First-principles data

| compound | space group | method | remark | ΔHf [eV/atom] |
|---|---|---|---|---|
| rhombohedral Cd2Hg2Se3Te | No. 160 | revTPSS | doubtful: it includes the strain energy of another functional's geometry | -0.30 |
| tetragonal Mn2Pd3Cu | No. 123 | hybrid DFT (HSE06) | doubtful: it relaxed to a cell whose proportions differ from the given one's by over 8% | -0.57 |
| monoclinic LiZnSO4F | No. 15 | hybrid DFT (HSE06) | - | -1.89 |
| Sn2Pt2S6TeSe | Cm | r2SCAN+D3(BJ) | - | -0.52 |
| trigonal TlSnGaF6 | No. 143 | DFT (LDA) | - | -2.57 |
| triclinic Mg2BiAsP2 | No. 1 | PET-OMat-S (machine-learned potential) | - | -0.24 |
| InGa4Sb3Te3 | Pmm2 | PET-OMat-S (machine-learned potential) | - | -0.20 |
| orthorhombic Mg2GeO4 | No. 70 | DFT-PBEsol | - | -2.29 |